PbAl2ZrO6 (space group P-3m1), (10-10) surface, 11.9 Å film by vdW-DF3-opt2 (remark: doubtful: it includes the strain energy of another functional's geometry) -> surface energy -0.06 J/m2
SrMg2O3 (space group Immm, orthorhombic), (1 0 0)-oriented surface, 8.3 Å film by HSE06 -> theoretical band gap 3.14 eV
LaSc3Al8 (space group P3m1, trigonal), neutral La_Sc center (next to 12 Al, 3 La and 1 Sc), 36-atom cell, from the pure elements by PBEsol -> formation energy -0.01 eV
Sr2Zn4InAl3 (space group P-4m2, tetragonal), neutral V_Al center (4-fold site), 30-atom cell, from the pure elements by HSE06 (remark: doubtful: it includes the strain energy of another functional's geometry) -> formation energy 1.31 eV
Fe4Al3, (001) film, about 10 Å thick ({100} on the underlying cubic axes), with Si for the outermost Al by HISS (remark: doubtful) -> work function 4.74 eV
AgZnPO4 (space group I-4, tetragonal) by SCAN+rVV10 (remark: doubtful) -> hole mass (harmonic mean over directions) 4.290 m_e
Ca3Mg4Y2 (space group P-3m1), (0001) surface, 10.2 Å film by MS-B86bl (remark: doubtful) -> density of states within about 0.2 eV of the Fermi level 1.001 states/eV per atom
Y8Si3Ge5O28 (space group P1, triclinic) by HSE06 -> density 4.766 g/cm³, mean distance to the nearest neighbour 1.792 Å, lattice constant a 6.732 Å, lattice constant b 6.762 Å, lattice constant c 12.30 Å, mean distance from Ge to its 4 nearest neighbours 1.752 Å